First-principles data

## Ti6Mo2CuNi3 in I4mm
EAM (force field) results
Voigt–Reuss–Hill shear modulus: 55.22 GPa
polycrystalline Young's modulus (Hill): 145.6 GPa
largest normal-mode wavenumber at the simulation cell's Brillouin-zone center: 288.5 cm⁻¹
Poisson's ratio (Voigt–Reuss–Hill average): 0.319
longitudinal wave speed cL in a polycrystal: 5.622 km s⁻¹
transverse elastic wave velocity in the polycrystal: 2.900 km s⁻¹

## AlNbPd2 in P4/mmm, #123
SevenNet-0 (machine-learned potential) results
lowest ω_opt(Γ) (< 0 if imaginary): 74.93 cm⁻¹